formula  symmetry  method  highest polar LO phonon frequency [cm⁻¹]
hexagonal ordered W₀.₇₅Mo₀.₂₅Se₀.₅S₁.₅  P-6m2, hexagonal  r2SCAN and r2SCAN+rVV10  468